Simulation summary

formula  space group  system  theory  remark  result
quartz (silica)  P3<sub>2</sub>21  Sn replacing Si complexed with C replacing Si (Sn<sub>Si</sub>–C<sub>Si</sub>), charge +1, spin 1/2, about C1 symmetry, nucleus: O with 1 Si at 1.67 Å, with the most spin  r2SCAN on HSE06 geometries  in a test radical the isotropic part was over 25% off the all-electron value  a<sub>iso</sub>(¹⁷O) -94.7 MHz; A<sub>dip</sub>(¹⁷O) (A∥ = A<sub>iso</sub> + 2A_dip) -132 MHz
monoclinic gallium oxide  -  O self-interstitial complexed with the O self-interstitial (O<sub>i</sub>–O<sub>i</sub>), charge -1, spin 1/2, about Ci symmetry, nucleus: O with 3 Ga at 1.84 to 1.96 Å, 2.52 Å from the atom with the most spin, mean of 2 alike  PBEsol on HSE06 geometries  this charge is never the stable one  a<sub>iso</sub>(¹⁷O) -10.4 MHz; A<sub>dip</sub>(¹⁷O) (A∥ = A<sub>iso</sub> + 2A_dip) -4.08 MHz; oxygen-17 quadrupole coupling constant (QCC) 5.44 MHz; spin-up minus spin-down electron count in the atom's Voronoi cell 0.023 electrons
baddeleyite-type hafnium oxide  -  H interstitial complexed with the H interstitial (H<sub>i</sub>–H<sub>i</sub>), charge +1, spin 1/2, about C1 symmetry, nucleus: O with 4 Hf at 2.12 to 2.28 Å, 2.13 Å from the atom with the most spin  DD-PBE0 on HSE06 geometries  this charge is never the stable one  a<sub>iso</sub>(¹⁷O) -1.82 MHz; A<sub>dip</sub>(¹⁷O) (A∥ = A<sub>iso</sub> + 2A_dip) -6.90 MHz; oxygen-17 quadrupole coupling constant (QCC) -0.40 MHz; spin-up minus spin-down electron count in the atom's Voronoi cell 0.085 electrons
α-alumina  -  H interstitial complexed with Si replacing Al (H<sub>i</sub>–Si<sub>Al</sub>), charge -1, spin 1/2, about C3 symmetry, nucleus: O with 4 Al at 1.85 to 1.98 Å, 3.94 Å from the atom with the most spin, mean of 3 alike  HSE06  -  a<sub>iso</sub>(¹⁷O) -4.64 MHz; A<sub>dip</sub>(¹⁷O) (A∥ = A<sub>iso</sub> + 2A_dip) -0.44 MHz; oxygen-17 quadrupole coupling constant (QCC) 2.32 MHz; asymmetry parameter η 0.26; spin-up minus spin-down electron count in the atom's Voronoi cell 0.003 electrons; p-projected spin magnetization within the atom's PAW sphere 0.002 electrons
4H-silicon carbide  P6<sub>3</sub>mc  Si vacancy complexed with O replacing C (V<sub>Si</sub>–O<sub>C</sub>), 4H polytype, charge 0, spin 1, on the hexagonal site of C and the quasi-cubic site of Si, about Cs symmetry, nucleus: O with 3 Si at 1.83 Å, part of the defect, 3.49 Å from the atom with the most spin  r2SCAN on HSE06 geometries  in a test radical the isotropic part was over 25% off the all-electron value  a<sub>iso</sub>(¹⁷O) 0.94 MHz; A<sub>dip</sub>(¹⁷O) (A∥ = A<sub>iso</sub> + 2A_dip) 0.15 MHz
InGaZnO<sub>4</sub> (IGZO)  P2/m  Ga vacancy complexed with W replacing In (V<sub>Ga</sub>–W<sub>In</sub>), Ga and Zn ordered in rows, charge +2, spin 1, on the In site with 6 O at a mean 2.19 Å, about C1 symmetry, nucleus: O with 1 Ga at 1.88 Å and 1 Zn at 1.98 Å, 3.6 Å from the atom with the most spin  HSE06  -  a<sub>iso</sub>(¹⁷O) -23.4 MHz; A<sub>dip</sub>(¹⁷O) (A∥ = A<sub>iso</sub> + 2A_dip) -62.0 MHz; oxygen-17 quadrupole coupling constant (QCC) -13.8 MHz; asymmetry parameter η 0.44; spin-up minus spin-down electron count in the atom's Voronoi cell 0.829 electrons; s contribution to the site's PAW-sphere spin magnetisation 0.012 electrons
zircon-type hafnium silicate  -  F replacing O (F<sub>O</sub>), charge 0, spin 1/2, about Cs symmetry, nucleus: O with 1 Si at 1.61 Å and 2 Hf at 2.17 Å, 1.61 Å from the atom with the most spin  PBEsol on HSE06 geometries  this charge is never the stable one  a<sub>iso</sub>(¹⁷O) -66.2 MHz; A<sub>dip</sub>(¹⁷O) (A∥ = A<sub>iso</sub> + 2A_dip) -8.66 MHz; spin-up minus spin-down electron count in the atom's Voronoi cell 0.058 electrons
bixbyite indium oxide  -  Fe replacing In (Fe<sub>In</sub>), charge 0, spin 5/2, on the In site with 6 O at a mean 2.19 Å, about C2 symmetry, nucleus: O with 1 Fe at 2.09 Å and 3 In at 2.16 to 2.24 Å, 2.09 Å from the atom with the most spin, mean of 2 alike  DD-PBE0 on HSE06 geometries  -  a<sub>iso</sub>(¹⁷O) -10.9 MHz; A<sub>dip</sub>(¹⁷O) (A∥ = A<sub>iso</sub> + 2A_dip) -2.79 MHz; oxygen-17 quadrupole coupling constant (QCC) 1.85 MHz; spin-up minus spin-down electron count in the atom's Voronoi cell 0.107 electrons
monoclinic zirconia  -  Sb replacing Zr (Sb<sub>Zr</sub>), charge 0, spin 1/2, about C1 symmetry, nucleus: O with 3 Zr at 2.11 to 2.22 Å, 2.55 Å from the atom with the most spin  PBEsol on HSE06 geometries  this charge is never the stable one  a<sub>iso</sub>(¹⁷O) -13.4 MHz; A<sub>dip</sub>(¹⁷O) (A∥ = A<sub>iso</sub> + 2A_dip) -6.24 MHz; spin-up minus spin-down electron count in the atom's Voronoi cell 0.046 electrons
alpha-quartz GeO2  P3121  B on Ge's site, charge 0, spin 1/2, about C1 symmetry, nucleus: O with 1 Ge at 1.78 Å, with the most spin  HSE06  -  a<sub>iso</sub>(¹⁷O) -37.1 MHz; A<sub>dip</sub>(¹⁷O) (A∥ = A<sub>iso</sub> + 2A_dip) -138 MHz; oxygen-17 quadrupole coupling constant (QCC) -15.0 MHz; asymmetry parameter η 0.81; spin-up minus spin-down electron count in the atom's Voronoi cell 0.959 electrons; s contribution to the site's PAW-sphere spin magnetisation 0.012 electrons
HfZrO<sub>4</sub> (HZO)  Pc  La replacing Zr (La<sub>Zr</sub>), polar orthorhombic phase, Hf and Zr in alternate (001) planes, charge +2, spin 3/2, about C1 symmetry, nucleus: O with 1 O at 2.09 Å, 2 Zr at 2.20 to 2.27 Å and 2 Hf at 2.21 to 2.32 Å, 6.37 Å from the atom with the most spin  HSE06  a lower, rearranged state exists; the ground state is unsure; the defect's images may have set the spin's place  a<sub>iso</sub>(¹⁷O) -23.4 MHz; A<sub>dip</sub>(¹⁷O) (A∥ = A<sub>iso</sub> + 2A_dip) -21.5 MHz; oxygen-17 quadrupole coupling constant (QCC) -6.34 MHz; asymmetry parameter η 0.22; spin-up minus spin-down electron count in the atom's Voronoi cell 0.394 electrons; s contribution to the site's PAW-sphere spin magnetisation 0.011 electrons
Si<sub>2</sub>N<sub>2</sub>O (disilicon dinitride oxide)  Cmc2<sub>1</sub>  Si vacancy complexed with F replacing O (V<sub>Si</sub>–F<sub>O</sub>), charge -2, spin 1/2, about C1 symmetry, nucleus: O with 2 Si at 1.61 to 1.63 Å, 2.78 Å from the atom with the most spin  DD-PBE0 on HSE06 geometries  -  a<sub>iso</sub>(¹⁷O) 3.39 MHz; A<sub>dip</sub>(¹⁷O) (A∥ = A<sub>iso</sub> + 2A_dip) 0.20 MHz; oxygen-17 quadrupole coupling constant (QCC) -5.48 MHz; spin-up minus spin-down electron count in the atom's Voronoi cell -0.002 electrons
wurtzite zinc oxide  -  Zn vacancy complexed with F replacing O (V<sub>Zn</sub>–F<sub>O</sub>), charge 0, spin 1/2, about C1 symmetry, nucleus: O with 4 Zn at 1.95 to 1.99 Å, 3.01 Å from the atom with the most spin  PBEsol on HSE06 geometries  -  a<sub>iso</sub>(¹⁷O) -1.00 MHz; A<sub>dip</sub>(¹⁷O) (A∥ = A<sub>iso</sub> + 2A_dip) -6.77 MHz; oxygen-17 quadrupole coupling constant (QCC) -0.55 MHz; spin-up minus spin-down electron count in the atom's Voronoi cell 0.040 electrons